DFT results

crystal	case	theory	remark	¹⁷O quadrupole coupling C_Q (eQV_zz/h) [MHz]
a-InGaZnO$_{4}$ (cooling rate 3 K/ps)	O atom (bonded to 2 In and 1 Ga; to 2 In, 1 Ga and 1 Zn without the defect; 2.46 Å from the defect) at an O vacancy holding one H (charge +1; as H on metal; the missing O was bonded to 2 In, 1 Ga and 1 Zn; nearest metals In at 2.1 Å, Zn at 2.2 Å, Ga at 2.2 Å, In at 2.8 Å and Ga at 3.3 Å)	HSE06 on r2SCAN geometries	such values missed their lab check; a learned potential made the glass; includes a lasting rearrangement of the glass	-3.39